crystal & case & theory & remark & Ga 1s BE shift (initial state only) vs. mean Ga BE of the defect-free film [eV] & defect-induced initial-state shift in the Ga 1s binding energy of the same atom [eV] \\
\hline
a-InGaZnO4 obtained at a quenching rate of 3 K ps⁻¹ & Ga atom (bonded to 4 O; 3.65 Å from the defect) at an O vacancy (charge 0; the missing O was bonded to 2 Ga and 2 Zn; nearest metals Ga at 1.5 Å, Zn at 1.8 Å, Zn at 1.9 Å, Ga at 2.4 Å and Zn at 3.5 Å) & DFT (r2SCAN) & not checked against measurements; a learned potential made the glass; with the core hole its sign may differ & 0.17 & -0.10 \\